| Crystal | Space group | Method | Density [g/cc] | Formation energy with respect to competing phases [meV per atom] | Cohesive energy [eV/atom] | DOS at the Fermi level [per eV per atom] |
|---|---|---|---|---|---|---|
| tetragonal AcRu2P2 | #139 | r2SCAN | 8.67 | -131 | 5.70 | 0.57 |